formula  space group  system  method  remark  result  observed
IrMnHf<sub>2</sub>  Fm-3m  neutral V<sub>Hf</sub>, simulation box of 32 atoms  r²SCAN  -  density of states within about 0.4 eV of the Fermi level 0.661 states/eV per atom  -
InPtSr  P2<sub>1</sub>3  -  PBEsol  without LO-TO splitting  highest zone-center phonon frequency 183 cm⁻¹  -
TiCeGe  P4/nmm  -  PBEsol  -  formation energy -0.57 eV per atom  -
PtSeTe  P3m1  Fe<sub>Pt</sub> (site 2 of 4), x_Fe = 25%  rVV10  -  density of states within about 0.4 eV of the Fermi level 0.560 states/eV per atom; spin polarisation near the Fermi level -29.76 %; net spin moment of the cell 1.436 μB; largest spin moment on one atom 1.567 μB  -
Co2NiAg  P4mm  -  GAM  -  net magnetic moment 1.03 μB per atom  -
Fr2BiF6  -  (10-11) film, about 8 Å thick (on the ordered crystal's own axes)  r2SCAN-L  -  work function 6.07 eV  -
chalcopyrite GaCuSe<sub>2</sub>  I-42d  As<sub>Ga</sub>, 1 of 8 replaced  r2SCAN+rVV10  -  substitution energy 2.54 eV  -
ZrY<sub>3</sub>O  R-3m  Ti<sub>Zr</sub>, 1 of 7 replaced  r²SCAN  -  density of states within about 0.4 eV of the Fermi level 0.901 states/eV per atom; spin polarisation near the Fermi level -11.84 %; net spin moment of the cell 9.458 μB  -
GaAlAsSb  Pmm2  (010) surface, 10.5 Å film  HISS  -  electron affinity 4.12 eV  -
FeY<sub>8</sub>Sb<sub>3</sub>Te<sub>3</sub>Se  R-3m  -  SG4  doubtful: it includes the strain energy of another functional's geometry  energy of mixing from Y8FeSb3Te4 and Y8FeSb3Se4 in the R-3m structure 42.30 meV/atom  -
Zr2CuP  Amm2  neutral P vacancy, 28-atom cell  r²SCAN  -  largest shift of a host atom 0.092 Å  -
LaZnPO  P4/nmm  -  N12-SX  -  computed smallest direct gap 1.462 eV  band gap 1.5 eV (approximate)